r²SCAN+rVV10 predicts that CsTlPdCl₄ (Pmmm, no. 47) has an electron density-of-states effective mass of 2.0 m_e, a Nc at 300 K of 6.9e+19 cm^-3, an energy separation to the next conduction band of 3.05 eV, an effective hole mass of 2.7 m_e, a hole DOS effective mass of 3.7 m_e and a valence band effective density of states Nv at 300 K of 1.8e+20 cm^-3.

r2SCAN meta-GGA gives V₅Mo₂Rh (I4/mmm, no. 139) an average Bader charge of V of 0.61 e, an average Bader charge of Mo of -0.68 e and an average Bader charge of Rh of -1.66 e.

r2SCAN meta-GGA predicts that SnB2S4 (Cccm) has an electron density-of-states effective mass of 1.4 m_e, a Nc at 300 K of 4.1e+19 cm^-3, an energy separation to the next conduction band of 0.18 eV, an effective hole mass of 0.68 m_e, a hole DOS effective mass of 2.2 m_e and a valence band effective density of states Nv at 300 K of 7.9e+19 cm^-3.

r2SCAN meta-GGA predicts that Ti6Pt7Al16 (Fm-3m) has a wavelength at the reflectance minimum of 720 nm and a reflectance at the dip of 48 %.

r2SCAN meta-GGA predicts that BaYAuSi₃ (Fmmm, no. 69) has a Ba 5p PDOS per atom integrated over occupied states of 6.0, a barium 5p band centre (filled states only, Fermi level at zero) of -13.42 eV, an Y 4d PDOS per atom integrated over occupied states of 2.1, an yttrium 4d band centre (filled states only, Fermi level at zero) of -2.32 eV, an Au 5d PDOS per atom integrated over occupied states of 9.6 and a gold 5d band centre (filled states only, Fermi level at zero) of -5.54 eV.

r²SCAN shifted to the HSE06 gap predicts that AgGeTeO6 (C2/c) has a refractive index for 589 nm light polarised parallel to the b-axis of 2.66, a refractive index at 589 nm for light polarized at 43° to a of 2.94 and a n (λ = 589 nm, E at 46° to c) of 4.17.

r2SCAN meta-GGA predicts that Fe₃Ni₄ (I4/mmm, no. 139) has an average Bader charge of Fe of 0.32 e and an average Bader charge of Ni of -0.24 e.

r²SCAN+rVV10 predicts that InPS₄ (C222₁, no. 20) has an energy offset between the first and second valence bands of 0.25 eV.

r2SCAN meta-GGA gives NbO(PO₄) (Cc, no. 9) a Nb 4d PDOS per atom integrated over occupied states of 2.5, a centre of gravity of the occupied Nb 4d states with respect to the top of the valence band of -3.63 eV, a P 3p PDOS per atom integrated over occupied states of 1.0, a centre of gravity of the occupied P 3p states with respect to the top of the valence band of -5.18 eV, an O 2p PDOS per atom integrated over occupied states of 4.9 and a centre of gravity of the occupied O 2p states with respect to the top of the valence band of -2.58 eV.

r²SCAN+U shifted to the HSE06 gap gives Sr2W3O10 (C2/m) a refractive index at 589 nm for light polarized at 7° to a of 2.20, a 589 nm index of refraction with vibration direction nearly normal to (001) of 2.36 and a refractive index n at 7° from [010] (λ = 589 nm) of 2.47.

r2SCAN meta-GGA predicts that PbHClF₂ (P2₁/m, no. 11) has an electron effective mass along b of 0.52 m_e, a conduction-band effective mass at 8° from the c axis of 0.57 m_e and an electron effective mass at 8° from the normal to the bc plane of 0.80 m_e.

r2SCAN meta-GGA predicts that Zr3TaZn8 (R3m) has an average Bader charge of Zr of 1.17 e, an average Bader charge of Ta of 0.37 e and an average Bader charge of Zn of -0.49 e.